Calculated properties

ZnMgSe2 (No. 156), +1% uniaxial strain along [1-100] | r2SCAN meta-GGA (remark: without LO-TO splitting) | highest Γ-point phonon frequency: 294 cm-1
P-AuBr, -2.25% uniaxial strain along [100] | revPBE+D3(BJ) | hole effective mass (harmonic mean over directions): 0.742 m_e